low-density amorphous InGaZnO4 (5.24 g/cm³), O atom (bonded to 1 In, 1 Ga and 1 Zn; 2.89 Å from the defect) at interstitial H (charge -1; as H on metal; nearest metals In at 1.9 Å, In at 2.1 Å, Ga at 3.1 Å, Ga at 3.1 Å and Zn at 3.4 Å) by HSE06 on r2SCAN geometries (remark: such values missed their lab check; a learned potential made the glass; usually not the lowest form at this charge) -> ¹⁷O quadrupolar coupling constant C_Q 4.39 MHz